Computed values

Y2Pt4GaAl3 (P-4m2, #115) by r²SCAN => electrons per atom (filled shells, Ga 4p) 2.3, band centre from the Fermi level (filled shells, Ga 4p) -3.55 eV, electrons per atom (filled shells, Al 3p) 2.2, band centre from the Fermi level (filled shells, Al 3p) -3.54 eV
La2Fe2Al (P4/mbm, #127) by r²SCAN => electrons per atom (filled shells, Al 3p) 2.3, band centre from the Fermi level (filled shells, Al 3p) -1.84 eV
CuAmOTe (P4/nmm) by r²SCAN => electrons per atom (filled shells, Cu 3d) 9.8, band centre from the Fermi level (filled shells, Cu 3d) -2.57 eV, electrons per atom (filled shells, Am 6d) 1.4, band centre from the Fermi level (filled shells, Am 6d) -4.33 eV, electrons per atom (filled shells, Am 5f) 6.4, band centre from the Fermi level (filled shells, Am 5f) -0.86 eV
Ca2Mg(BO3)2 (C2/m, #12) by r²SCAN => electrons per atom (filled shells, B 2p) 1.1, band centre from the valence band top (filled shells, B 2p) -4.55 eV, electrons per atom (filled shells, O 2p) 5.2, band centre from the valence band top (filled shells, O 2p) -2.77 eV
ZnGa2O4 (Imma) by r²SCAN => electrons per atom (filled shells, O 2p) 5.1, band centre from the valence band top (filled shells, O 2p) -3.17 eV
C15H17ClO (P2_1, #4) by r²SCAN+rVV10 => electrons per atom (filled shells, C 2p) 2.9, band centre from the valence band top (filled shells, C 2p) -4.51 eV, electrons per atom (filled shells, H 1s) 0.7, band centre from the valence band top (filled shells, H 1s) -4.91 eV, electrons per atom (filled shells, O 2p) 4.6, band centre from the valence band top (filled shells, O 2p) -3.09 eV
Mg3(TeO3)2Br2 (C2/m, #12) by r²SCAN+rVV10 => electrons per atom (filled shells, Te 5s) 1.3, band centre from the valence band top (filled shells, Te 5s) -8.08 eV, electrons per atom (filled shells, Te 5p) 1.9, band centre from the valence band top (filled shells, Te 5p) -4.05 eV, electrons per atom (filled shells, Br 4p) 5.7, band centre from the valence band top (filled shells, Br 4p) -0.81 eV
SrCaRu2O8 (P-3m1) by r²SCAN => electrons per atom (filled shells, Ru 4d) 5.4, band centre from the valence band top (filled shells, Ru 4d) -5.80 eV, electrons per atom (filled shells, O 2p) 4.8, band centre from the valence band top (filled shells, O 2p) -3.87 eV
La3Pd4Cu4 (Immm) by r²SCAN => electrons per atom (filled shells, Cu 3d) 9.7, band centre from the Fermi level (filled shells, Cu 3d) -2.85 eV
Na2BaS2 (P-3m1, #164) by r²SCAN+rVV10 => electrons per atom (filled shells, Ba 5p) 6.0, band centre from the valence band top (filled shells, Ba 5p) -11.49 eV, electrons per atom (filled shells, S 3p) 5.4, band centre from the valence band top (filled shells, S 3p) -0.68 eV
CsRbSiO3 (C2/m, #12) by r²SCAN => electrons per atom (filled shells, O 2p) 5.2, band centre from the valence band top (filled shells, O 2p) -1.97 eV
Ti6Ni2N (C2/m, #12) by r²SCAN => electrons per atom (filled shells, Ti 3d) 2.9, band centre from the Fermi level (filled shells, Ti 3d) -1.66 eV, electrons per atom (filled shells, Ni 3d) 8.8, band centre from the Fermi level (filled shells, Ni 3d) -2.69 eV, electrons per atom (filled shells, N 2p) 4.2, band centre from the Fermi level (filled shells, N 2p) -5.33 eV
LaMg2Pd2Sn2 (R-3m, #166) by r²SCAN => electrons per atom (filled shells, La 5d) 2.1, band centre from the Fermi level (filled shells, La 5d) -2.02 eV, electrons per atom (filled shells, La 4f) 0.1, band centre from the Fermi level (filled shells, La 4f) -1.25 eV, electrons per atom (filled shells, Pd 4d) 9.5, band centre from the Fermi level (filled shells, Pd 4d) -2.98 eV
FeIr (Pm-3m, #221) by r²SCAN => electrons per atom (filled shells, Fe 3d) 6.4, band centre from the Fermi level (filled shells, Fe 3d) -4.26 eV, electrons per atom (filled shells, Ir 5d) 8.1, band centre from the Fermi level (filled shells, Ir 5d) -3.84 eV
Ti3Ta2Nb2 (C2/m, #12) by r²SCAN => electrons per atom (filled shells, Ti 3d) 2.8, band centre from the Fermi level (filled shells, Ti 3d) -1.13 eV, electrons per atom (filled shells, Ta 5d) 4.1, band centre from the Fermi level (filled shells, Ta 5d) -1.65 eV, electrons per atom (filled shells, Nb 4d) 4.4, band centre from the Fermi level (filled shells, Nb 4d) -1.73 eV
Zr4InGaC2 (P-6m2) by r²SCAN => electrons per atom (filled shells, Ga 4s) 1.3, band centre from the Fermi level (filled shells, Ga 4s) -5.62 eV, electrons per atom (filled shells, Ga 4p) 2.2, band centre from the Fermi level (filled shells, Ga 4p) -1.73 eV, electrons per atom (filled shells, C 2p) 3.3, band centre from the Fermi level (filled shells, C 2p) -3.12 eV
Sc2Ni3Ru (P63/mmc) by r²SCAN => electrons per atom (filled shells, Sc 3d) 1.9, band centre from the Fermi level (filled shells, Sc 3d) -2.31 eV, electrons per atom (filled shells, Ni 3d) 8.8, band centre from the Fermi level (filled shells, Ni 3d) -2.15 eV, electrons per atom (filled shells, Ru 4d) 7.6, band centre from the Fermi level (filled shells, Ru 4d) -2.59 eV
MgRh2Ge (P4/mmm) by r²SCAN => electrons per atom (filled shells, Rh 4d) 8.6, band centre from the Fermi level (filled shells, Rh 4d) -2.90 eV, electrons per atom (filled shells, Ge 4s) 1.4, band centre from the Fermi level (filled shells, Ge 4s) -10.02 eV, electrons per atom (filled shells, Ge 4p) 2.9, band centre from the Fermi level (filled shells, Ge 4p) -4.64 eV
neodymium oxytelluride (Nd2O2Te) (I4/mmm, #139) by r²SCAN => electrons per atom (filled shells, Te 5p) 4.8, band centre from the valence band top (filled shells, Te 5p) -1.63 eV
Ba5In2Sb (I4/mcm, #140) by r²SCAN => electrons per atom (filled shells, Ba 5p) 6.0, band centre from the Fermi level (filled shells, Ba 5p) -14.45 eV, electrons per atom (filled shells, In 5s) 1.5, band centre from the Fermi level (filled shells, In 5s) -5.03 eV, electrons per atom (filled shells, In 5p) 3.2, band centre from the Fermi level (filled shells, In 5p) -0.98 eV
barysilite (Pb8MnSi6O21) by r²SCAN+U => electrons per atom (filled shells, Si 3p) 0.9, band centre from the valence band top (filled shells, Si 3p) -5.07 eV, electrons per atom (filled shells, O 2p) 5.1, band centre from the valence band top (filled shells, O 2p) -3.42 eV
Hf2TiInB (P4/mmm, #123) by r²SCAN => electrons per atom (filled shells, In 5p) 2.6, band centre from the Fermi level (filled shells, In 5p) -2.31 eV, electrons per atom (filled shells, B 2p) 2.7, band centre from the Fermi level (filled shells, B 2p) -2.67 eV
Zr4CoCuP2 (Pm, #6) by r²SCAN => electrons per atom (filled shells, Zr 4d) 3.2, band centre from the Fermi level (filled shells, Zr 4d) -2.10 eV, electrons per atom (filled shells, Co 3d) 7.8, band centre from the Fermi level (filled shells, Co 3d) -2.06 eV, electrons per atom (filled shells, Cu 3d) 9.6, band centre from the Fermi level (filled shells, Cu 3d) -3.80 eV
PrCoGe3 (I4mm, #107) by r²SCAN => electrons per atom (filled shells, Pr 5d) 2.3, band centre from the Fermi level (filled shells, Pr 5d) -3.25 eV, electrons per atom (filled shells, Co 3d) 8.0, band centre from the Fermi level (filled shells, Co 3d) -1.94 eV, electrons per atom (filled shells, Ge 4s) 1.4, band centre from the Fermi level (filled shells, Ge 4s) -8.71 eV
Sc3SbPO (P21/m) by r²SCAN => electrons per atom (filled shells, Sc 3d) 1.7, band centre from the Fermi level (filled shells, Sc 3d) -3.30 eV, electrons per atom (filled shells, Sb 5s) 1.6, band centre from the Fermi level (filled shells, Sb 5s) -9.81 eV, electrons per atom (filled shells, Sb 5p) 4.1, band centre from the Fermi level (filled shells, Sb 5p) -2.82 eV
manganese(II) tungstate (MnWO4) (P2_1/c, #14) by r²SCAN+U => electrons per atom (filled shells, Mn 3d) 5.1, band centre from the valence band top (filled shells, Mn 3d) -2.48 eV, electrons per atom (filled shells, W 5d) 3.0, band centre from the valence band top (filled shells, W 5d) -5.72 eV, electrons per atom (filled shells, O 2p) 5.0, band centre from the valence band top (filled shells, O 2p) -4.09 eV
Ca2MgGa3 (Cm) by r²SCAN => electrons per atom (filled shells, Ga 4s) 1.3, band centre from the Fermi level (filled shells, Ga 4s) -6.34 eV, electrons per atom (filled shells, Ga 4p) 2.9, band centre from the Fermi level (filled shells, Ga 4p) -2.24 eV
NbVNiRh (Pmmm, #47) by r²SCAN => electrons per atom (filled shells, Rh 4d) 8.2, band centre from the Fermi level (filled shells, Rh 4d) -3.35 eV
Sc2Nb4Zn3C3 (C2/c, #15) by r²SCAN => electrons per atom (filled shells, Sc 3d) 1.8, band centre from the Fermi level (filled shells, Sc 3d) -2.17 eV, electrons per atom (filled shells, Nb 4d) 4.3, band centre from the Fermi level (filled shells, Nb 4d) -2.81 eV, electrons per atom (filled shells, Zn 3d) 9.9, band centre from the Fermi level (filled shells, Zn 3d) -7.02 eV
C2P4O4S4F4 (P2/c) by r²SCAN+rVV10 => electrons per atom (filled shells, C 2p) 2.1, band centre from the valence band top (filled shells, C 2p) -7.35 eV, electrons per atom (filled shells, P 3p) 1.7, band centre from the valence band top (filled shells, P 3p) -6.30 eV, electrons per atom (filled shells, O 2p) 4.7, band centre from the valence band top (filled shells, O 2p) -5.84 eV
C9H12CuN4O6 (P-1) by r²SCAN+rVV10 => electrons per atom (filled shells, Cu 3d) 9.3, band centre from the valence band top (filled shells, Cu 3d) -1.96 eV, electrons per atom (filled shells, C 2p) 2.5, band centre from the valence band top (filled shells, C 2p) -5.81 eV, electrons per atom (filled shells, O 2p) 4.8, band centre from the valence band top (filled shells, O 2p) -3.96 eV
Ti3NiPd3As4 (Pm, #6) by r²SCAN => electrons per atom (filled shells, Ti 3d) 2.9, band centre from the Fermi level (filled shells, Ti 3d) -2.28 eV, electrons per atom (filled shells, Ni 3d) 8.9, band centre from the Fermi level (filled shells, Ni 3d) -2.15 eV, electrons per atom (filled shells, Pd 4d) 9.1, band centre from the Fermi level (filled shells, Pd 4d) -3.86 eV